With r2SCAN + spin-orbit coupling, we obtain for lanthanum dititanate [C2/m, #12] a SOC-corrected r2SCAN band gap of 4.57 eV. In the lab, La2Ti2O7 (P21) shows an optical gap of 4.0 eV.
With DFT (r2SCAN), we obtain for AuSi3SrY [Fmmm, #69] a Sr-site V_zz of -1.44 ×10²¹ V/m², an EFG asymmetry parameter η at the Sr site of 0.50, a magnitude of C_Q(Sr) of 10.6 MHz, a highest ν_NQR(Sr) of 1.73 MHz, an Y-site V_zz of -1.53 ×10²¹ V/m² and an EFG asymmetry parameter η at the Y site of 0.61.
With DFT (r2SCAN), we obtain for AlLa2Ni4P3 [P-4m2, #115] an average La Bader charge of 1.52 e, an average Ni Bader charge of -0.46 e, an average Al Bader charge of 1.59 e and an average P Bader charge of -0.92 e.
With r2SCAN+rVV10, we obtain for ClRe3Te4 [P-1, #2] a rhenium 5d occupation number per atom of 5.9, an occupied Re 5d band center relative to the valence band maximum of -3.39 eV, a tellurium 5s occupation number per atom of 1.8, an occupied Te 5s band center relative to the valence band maximum of -11.46 eV, a tellurium 5p occupation number per atom of 4.1 and an occupied Te 5p band center relative to the valence band maximum of -3.23 eV.
Calculations on Ba2Au3AlSn4 [P-4m2] with DFT (r2SCAN) yield a tin 5s occupation number per atom of 1.6, an E_F-referenced center of mass of the occupied Sn 5s partial DOS of -7.38 eV, a tin 5p occupation number per atom of 3.1 and an E_F-referenced center of mass of the occupied Sn 5p partial DOS of -2.91 eV.
Calculations on BiCd2F8Na [I4/mmm, #139] with r2SCAN shifted to the HSE06 gap + spin-orbit coupling yield a refractive index at 589 nm (E ⊥ c) of 1.67 and a refractive index for 589 nm light polarised parallel to the c-axis of 1.69.
Calculations on Au2MgSiSr [I-4m2, #119] with DFT (r2SCAN) yield a bulk modulus K of 75 GPa.
Calculations on NbSSe [P-6m2, #187] with r2SCAN+rVV10 yield a niobium 4d occupation number per atom of 4.0, a selenium 4p occupation number per atom of 4.3, an E_F-referenced center of mass of the occupied Se 4p partial DOS of -2.91 eV, a sulfur 3p occupation number per atom of 4.4 and an E_F-referenced center of mass of the occupied S 3p partial DOS of -3.25 eV.
Calculations on AlCu [I4_1/amd, #141] with DFT (r2SCAN) yield a ratio of absorption cross-section to particle volume for a small sphere suspended in water at wavelengths of 400 to 700 nm of 15 μm²/μm³ and a ratio of absorption cross-section to particle volume for a small sphere suspended in water at wavelengths of 700 to 1350 nm of 2.0 μm²/μm³.
Calculations on Zr4Re2N [Fd-3m] with DFT (r2SCAN) yield a heat of formation of -0.7 eV atom⁻¹.
Calculations on PdSnSr [C2/m, #12] with hybrid DFT (HSE06) yield a calculated bandgap energy of 0.0 eV.
Calculations on CsNa5Se3 [Cmcm, #63] with r2SCAN + spin-orbit coupling yield a valence-band spin splitting of 0.00 meV, a valence-band spin-splitting constant of 0.00 eV Å, a spin-splitting energy ΔE (CB) of 0.00 meV and a linear spin-splitting coefficient of the conduction band of 0.00 eV Å.